Calculated properties

At the HSE06 level, BeZr₂O₂N₂ (space group P2₁2₁2) shows a theoretical least direct gap of 3.96 eV.
At the r²SCAN+rVV10 level, C₆H₈O₄Se₂ (space group P1̄) shows a theoretical band gap of 3.15 eV.